formula  symmetry  system  method  result  expt.
Cu4SnAs10 (copper tin arsenide)  R3m  Pt_Cu center (4-fold site), 1 in 8  PBE  lattice constant a 7.946 Å; lattice constant c 19.50 Å; mean distance from the doped site to its 4 nearest neighbours 2.403 Å; change in volume per atom 2.039 %  -
alpha-tungsten  -  Fe_W center, 1 in 32  PBEsol  lattice constant a 3.148 Å; mean distance from the doped site to its 8 nearest neighbours 2.709 Å; change in volume per atom -0.722 %  -
Ti2Hf2CN  Cmmm  -  PBE  lattice constant a 7.046 Å; lattice constant b 7.643 Å; lattice constant c 3.204 Å; density 9.213 g/cm³; mean distance to the nearest neighbour 2.161 Å; shortest distance between two atoms 2.124 Å  -
gallium nitride (GaN)  Cmc21  C_N center, under +1.2% of biaxial strain in the (11-20) plane, 25% C  LDA  lattice constant a 3.139 Å; lattice constant b 5.531 Å; lattice constant c 5.206 Å; mean distance from the doped site to its 4 nearest neighbours 1.978 Å; change in volume per atom 0.203 %  -
stannite copper zinc germanium selenide  -  Mg_Cu center, 1 in 8  PBE  lattice constant a 5.712 Å; lattice constant c 11.38 Å; mean distance from the doped site to its 4 nearest neighbours 2.575 Å; change in volume per atom 2.327 %  -
3C-SiC  F-43m  Bi substituting for Si, 1 in 16  PBEsol  lattice constant a 4.417 Å; mean distance from the doped site to its 4 nearest neighbours 2.158 Å; change in volume per atom 3.509 %  -
ordered Ge0.7Si0.3  Cm  As_Ge center (site 4 of 7), 1 in 21  PBE  lattice constant a 7.003 Å; lattice constant b 4.030 Å; lattice constant c 16.46 Å; mean distance from the doped site to its 4 nearest neighbours 2.508 Å; change in volume per atom 0.962 %  -
ordered Al1.5Ga0.5O3  R3  Cd_Ga center, 1 in 4  PBEsol  lattice constant a 4.869 Å; lattice constant c 13.20 Å; mean distance from the doped site to its 6 nearest neighbours 2.181 Å; change in volume per atom 2.180 %  -
TiNiSi (titanium nickel silicide)  P4/nmm  Ti-site vanadium, 12.5% V  PBE  lattice constant a 3.594 Å; lattice constant c 6.198 Å; mean distance from the doped site to its 9 nearest neighbours 2.666 Å; change in volume per atom -1.005 %  -
silicon diselenide (SiSe2)  P3121  -  PBEsol  lattice constant a 5.978 Å; lattice constant c 7.204 Å; density 4.156 g/cm³; mean distance to the nearest neighbour 2.303 Å; mean distance from Si to its 4 nearest neighbours 2.305 Å  SiSe2 (Ibam): density 3.65 g/cm³
rubidium cadmium bromide (RbCdBr3)  Pm-3m  -  PBEsol  lattice constant a 5.461 Å; density 4.463 g/cm³; mean distance to the nearest neighbour 2.957 Å; mean distance from Rb to its 12 nearest neighbours 3.861 Å  RbCdBr3 (NH4CdCl3 type, Pnma): density 4.68 g/cm³
SnSi2  Cm  Sb substituting for Sn (site 3 of 4), 1 in 12  PBEsol  lattice constant a 15.09 Å; lattice constant b 4.135 Å; lattice constant c 9.724 Å; mean distance from the doped site to its 4 nearest neighbours 2.661 Å; change in volume per atom -0.028 %  -
In6As5N  P31m  Al_In center (site 2 of 3), 1 in 18  r2SCAN  lattice constant a 7.207 Å; lattice constant c 6.793 Å; mean distance from the doped site to its nearest neighbour 1.894 Å; change in volume per atom -1.538 %  -
spinel zirconium(IV) nitride  -  -  PBE  lattice constant a 9.160 Å  -
Ge3Si3N8  C2  -  PBEsol  lattice constant a 9.364 Å; lattice constant b 6.638 Å; lattice constant c 6.576 Å  -
Ni2GaSb (nickel gallium antimonide)  Pmn21  -  PBEsol  lattice constant a 3.665 Å; lattice constant b 5.513 Å; lattice constant c 5.834 Å; density 8.701 g/cm³; mean distance to the nearest neighbour 2.421 Å; shortest distance between two atoms 2.383 Å  -